DFT results

crystal; space group; system; method; atomic volume [Å3/atom]
AgSnGaF6; P312; -1% biaxial strain in the (11-20) plane; SevenNet-0 (machine-learned potential); 15.9
Sr3SSe2; Immm, #71; -; DFT-LDA; 27.7